PBE predicts that Ba₂TiVS₆ (P3̄m1) (remark: doubtful: the cell and its end members may not have kept one structure) has a mixing energy relative to BaTiS₃ and BaVS₃ in the P63/mmc structure of -1.163 meV atom⁻¹.